Simulation summary

According to PBEsol, Bi3Ga2In (I-4m2) has an electronic density of states near the Fermi level (within about 0.2 eV) of 0.123 states/eV per atom, a Hill-averaged shear modulus GH of 17.31 GPa, an aggregate Young's modulus Y (VRH) of 45.32 GPa, an elastic stiffness c11 of 65.28 GPa, an elastic stiffness c12 of 21.25 GPa and an elastic stiffness c13 of 31.91 GPa.
According to r²SCAN, RhLiF4 (Cmmm) has a computed Eg (direct) of 1.881 eV.
According to MACE-MPA-0 (machine-learned potential), GaZnTaGe (I-4m2) has a bulk modulus of 124 GPa.
According to mBEEF, ordered PbSnSeS0.5Te0.5 (Pmmm) has a ΔEf of -0.37 eV atom⁻¹.
At the r²SCAN level, AgNb5 (Cmmm) shows a computed VBM–CBM gap of 0.00 eV.
According to rVV10, YAg2CsCl6 (R-3) has a cell volume per atom of 32.7 Å^3/atom.
At the PET-OMat-S (machine-learned potential) level, TiNbRu3Ga (Amm2) (+3% uniaxial strain along [001]) shows a strain energy of 8.760 meV atom⁻¹ and a uniaxial stress (tension positive) of 6.301 GPa.
At the HSE06 level, V2LuYO8 (I-4) shows a cell volume per atom of 11.6 Å^3/atom.
According to PET-OMAD-S (machine-learned potential), Zn7Se4S2Te (Cm) has a speed of sound (shear waves, polycrystal) of 2.355 km/s and a Debye temperature from elastic constants of 278.9 K.
According to r2SCAN+rVV10, Ni5CoPtRu (P4/mmm) has a cell volume per atom of 11.7 Å^3/atom.
According to LDA, Al2Hf3B4 (R32) (+1.6% [1-100] uniaxial strain, lateral dimensions fixed) has a computed VBM–CBM gap of 0.00 eV.
According to HSE06+D3(BJ), Sn2Ti3S5Se5 (P3m1) (lattice fixed to that of Hf3Sn2S5Se5) has a computed VBM–CBM gap of 0.60 eV.
At the PET-MAD-S 1.6 (machine-learned potential) level, Cs5H3F2 (C2/m) shows a Hill-averaged shear modulus GH of 8.84 GPa, an aggregate Young's modulus Y (VRH) of 21.88 GPa, a polycrystalline Poisson's ratio ν (Hill average) of 0.238, an aggregate compressional wave velocity VP of 2.554 km/s, a speed of sound (shear waves, polycrystal) of 1.497 km/s and a Debye temperature from elastic constants of 159.6 K.
According to MACE-MPA-0 (machine-learned potential), CrMo2W (F-43m) has a ΔEf of 0.06 eV atom⁻¹.
According to PBEsol, LuSi (Cmcm) (lattice fixed to that of HfSi) (remark: doubtful) has a mean magnitude of the group velocity on the Fermi surface of 4.100 10⁵ m/s.
According to PBEsol, In5AlAs6 (P-31m) has a bulk modulus of 72 GPa.
At the rev-vdW-DF2 level, ZrNbV4 (F-43m) shows an electronic density of states near the Fermi level (within about 0.2 eV) of 1.657 states/eV per atom.
At the AM05 level, CuSnGe (F-43m) shows a ΔEf of 0.13 eV atom⁻¹.
According to OFR2, V2HfTa3C6 (P4mm) has an electronic density of states near the Fermi level (within about 0.4 eV) of 0.461 states/eV per atom.
According to r²SCAN, TiGeSi (Fdd2) has a cell volume per atom of 14.9 Å^3/atom.
According to SCAN+rVV10, Nb2Te (P4/nmm) has a cell volume per atom of 21.4 Å^3/atom.
According to HSE06, Cu2Ba (P6/mmm) has a bulk modulus of 35 GPa.
At the LDA level, Pb3SnSe2Te2 (Fmm2) shows a cell volume per atom of 29.7 Å^3/atom.
According to r²SCAN, PtScMg (Cmcm) (under biaxial strain of -4.5% in the (001) plane, other dimensions fixed) has an average nearest-neighbor distance of 2.664 angstrom, a distance from platinum to the closest atom in its first coordination shell of 2.656 angstrom and a distance from platinum to the furthest atom in its first coordination sphere of 2.899 angstrom.